- Ag2GeTe3 in Cm: DFT (PBEsol) near-Fermi-level density of states (DOS, window half-width ≈ 0.4 eV) 0.284 states/eV per atom
- Hf5MoSi4 in P4/m, neutral hafnium self-interstitial, 30-atom supercell: r2SCAN+SOC near-Fermi-level density of states (DOS, window half-width ≈ 0.4 eV) 0.471 states/eV per atom
- C2Mo2NbTa in P3m1, neutral missing carbon atom (next to 3 Mo and 3 Nb), 24-atom supercell: DFT (r2SCAN) near-Fermi-level density of states (DOS, window half-width ≈ 0.4 eV) 0.510 states/eV per atom
- Al3B10Mg2 in P6/mmm, aluminum-site gallium (site 1 of 2), with 8.33% gallium: hybrid DFT (HSE06) near-Fermi-level density of states (DOS, window half-width ≈ 0.4 eV) 0.082 states/eV per atom